Simulation summary

orthorhombic ordered Zr0.5Ti0.5Si (Pmn2_1), Ta-for-Ti substitution (Ta_Ti), 25% Ta / DFT (LDA) / N(E) within ~0.4 eV of EF: 0.403 states/eV per atom
trigonal ordered Hf0.5Zr0.5Se0.5Te1.5 (P3m1), Br-for-Te substitution (Br_Te) (site 2 of 6), 1 in 18 / optB88-vdW / N(E) within ~0.4 eV of EF: 0.285 states/eV per atom
AgAuCd2Sb2 (P-4m2) / DFT (LDA) (remark: doubtful) / N(E) within ~0.4 eV of EF: 0.342 states/eV per atom
trigonal Y-Ag-Mg compound YAgMg (P31m), neutral Mg-on-Ag antisite (Mg_Ag), 27-atom cell / DFT (PBEsol) / N(E) within ~0.4 eV of EF: 0.867 states/eV per atom
rock salt zirconium carbide / DFT (r2SCAN) / N(E) within ~0.4 eV of EF: 0.142 states/eV per atom
D019 MoCo3 (P63/mmc) / DFT (PBE) / N(E) within ~0.4 eV of EF: 0.939 states/eV per atom / spin polarisation near the Fermi level: -2.06 % / maximum local spin moment: 0.409 Bohr magnetons
marcasite-type nickel diantimonide, neutral Sb self-interstitial (Sb_i), 24-atom cell / DFT (PBEsol) / N(E) within ~0.4 eV of EF: 0.452 states/eV per atom
monoclinic CN5Nb2Ta4 (Pm), neutral N vacancy defect (Vac_N) (site 3 of 5), 24-atom cell / revPBE (remark: doubtful: the average over energy may be far from the value at the Fermi level itself, and can even change the other way) / N(E) within ~0.4 eV of EF: 0.150 states/eV per atom
SnPt2Se6 (P-3m1), In substituting for Pt, 25% In / rSCAN / N(E) within ~0.4 eV of EF: 0.252 states/eV per atom
tetragonal Hf2IN3Zn (P4/mmm) / DFT (r2SCAN) (remark: doubtful) / N(E) within ~0.4 eV of EF: 0.183 states/eV per atom
(100)-oriented orthorhombic GeSiTi surface (Fdd2), 4.9 Å film / DFT (LDA) / N(E) within ~0.4 eV of EF: 0.541 states/eV per atom
rhombohedral platinum nickel silicide PtNi3Si4 (R3), neutral Pt-on-Si antisite (Pt_Si) (next to 6 Ni, 1 Pt and 6 Si), 32-atom cell / DFT (PBEsol) / N(E) within ~0.4 eV of EF: 0.325 states/eV per atom
tetragonal Mn-Fe-Co-Ni compound MnFeCo3Ni3 (P4mm), Pd-for-Ni substitution (Pd_Ni) (next to 4 Co, 4 Fe and 4 Ni), 16.7% Pd / DFT (r2SCAN) / N(E) within ~0.4 eV of EF: 0.726 states/eV per atom / spin polarisation near the Fermi level: -59.90 % / net magnetic moment of the simulation cell (spin only): 27.66 Bohr magnetons / maximum local spin moment: 3.548 Bohr magnetons
rhombohedral Zr-Fe-Co compound Zr2FeCo3 (R-3m), Na-for-Zr substitution (Na_Zr), 25% Na / vdW-DF-cx / N(E) within ~0.4 eV of EF: 1.118 states/eV per atom / spin polarisation near the Fermi level: -30.90 % / net magnetic moment of the simulation cell (spin only): 7.91 Bohr magnetons / maximum local spin moment: 2.130 Bohr magnetons
cubic C3GeSi4 (P-43m), H-for-C substitution (H_C), 16.7% H / DFT (PBEsol) / N(E) within ~0.4 eV of EF: 0.129 states/eV per atom
MnP-type PdGe (Pnma), (010) surface, 7.0 Å film / DFT (r2SCAN) / N(E) within ~0.4 eV of EF: 0.400 states/eV per atom
ZrTe (P-6m2) / DFT (r2SCAN) / N(E) within ~0.4 eV of EF: 0.231 states/eV per atom
germanium-I, substitutional As impurity (As_Ge), 1 in 32 / DFT (r2SCAN) / N(E) within ~0.4 eV of EF: 0.178 states/eV per atom
trigonal AuGe2SbTe5 (P3m1), Br-for-Te substitution (Br_Te) (next to 6 Ge), 1 in 20 / optB88-vdW / N(E) within ~0.4 eV of EF: 0.378 states/eV per atom
orthorhombic tantalum tungsten molybdenum phosphide TaWMo2P4 (Amm2), S-for-P substitution (S_P) (next to 3 Mo, 1 Ta and 2 W), 25% S / MS2 / N(E) within ~0.4 eV of EF: 0.460 states/eV per atom
BaPb3 (R-3m) / DFT (LDA) / N(E) within ~0.4 eV of EF: 0.469 states/eV per atom
trigonal Li-Al compound Li5Al4 (P-3m1), Pb-for-Al substitution (Pb_Al) (next to 4 Al and 10 Li), 1 in 16 / DFT (PBEsol) / N(E) within ~0.4 eV of EF: 0.173 states/eV per atom
LaRu2Cd2B (P4/mmm) / DFT (PBEsol) / N(E) within ~0.4 eV of EF: 0.661 states/eV per atom
trigonal Ru-Rh-Co compound Ru2Rh3Co3 (P3m1) / LDA (VWN) / N(E) within ~0.4 eV of EF: 1.304 states/eV per atom / spin polarisation near the Fermi level: -14.31 % / maximum local spin moment: 1.730 Bohr magnetons
hexagonal C2MoSi (P6_3mc), P-for-C substitution (P_C) (3-fold site), 25% P / PW91 / N(E) within ~0.4 eV of EF: 0.541 states/eV per atom
cubic ordered Ta3Sn0.25Ge0.25Si0.5 (Fm-3) / DFT (r2SCAN) / N(E) within ~0.4 eV of EF: 0.882 states/eV per atom / mixing enthalpy with respect to Pm-3 Ta6GeSi and Pm-3 Ta6SnSi: -8.009 meV atom⁻¹
TiCoGa5 (P4/mmm), Zr substituting for Ti, 1 in 4 / DFT (LDA) / N(E) within ~0.4 eV of EF: 0.442 states/eV per atom
δ-titanium hydride (Fm-3m), F-for-H substitution (F_H), 1 in 16 / DFT (PBE) / N(E) within ~0.4 eV of EF: 0.535 states/eV per atom
cubic titanium cobalt germanide Ti4Co7Ge6 (Im-3m), Au-for-Co substitution (Au_Co) (4-fold site), 14.3% Au / DFT (PBEsol) / N(E) within ~0.4 eV of EF: 0.786 states/eV per atom / spin polarisation near the Fermi level: 15.68 % / net magnetic moment of the simulation cell (spin only): 1.955 Bohr magnetons / maximum local spin moment: 0.456 Bohr magnetons
rhombohedral magnesium silicon arsenide (R-3m), neutral interstitial Li (Li_i), 52-atom cell / revTPSS / N(E) within ~0.4 eV of EF: 0.357 states/eV per atom
monoclinic NbS2Se2W (Pm), P-for-S substitution (P_S) (site 1 of 4), 25% P / r2SCAN+D3(BJ) (remark: doubtful: the cells may differ in a second way, such as a distortion that only some of them made, so their differences needn't come from the stated change) / N(E) within ~0.4 eV of EF: 0.452 states/eV per atom
Fe4PbAs (P4mm) / rSCAN / N(E) within ~0.4 eV of EF: 0.492 states/eV per atom / spin polarisation near the Fermi level: -15.18 % / maximum local spin moment: 2.742 Bohr magnetons